Task: estimate the self-consistent phonons (a learned potential corrected by r2SCAN+rVV10, on DFT's structure as the potential relaxed it when warm) result for BiSBr (Pnma) (temperature: 300).
Answer: SCPH stabilisation temperature with a machine-learned force field corrected to the r2SCAN level 0.0 K

Task: estimate the self-consistent phonons (a learned potential corrected by r2SCAN, on DFT's structure as the potential relaxed it when warm) result for V₂ZrO₇ (R-3, #148) (temperature: 300).
Answer: SCPH stabilisation temperature with a machine-learned force field corrected to the r2SCAN level 0.0 K and σ^A (300 K, SCPH, r2SCAN-corrected MLIP, no zero-point motion) 0.28